{"formula": "CCC(C)CCHCO adsorbed on Ru(10-11)", "xc": "rev-vdW-DF2", "shortest C-Ru distance (adsorbate C, surface Ru) [Å]": 1.92, "shortest O-Ru distance (adsorbate O, surface Ru) [Å]": 2.17, "r_max(C–C), adsorbate-internal bonds [Å]": 1.50, "internal C-H bond length of the adsorbate [Å]": 1.10, "internal C-O bond length of the adsorbate [Å]": 1.35}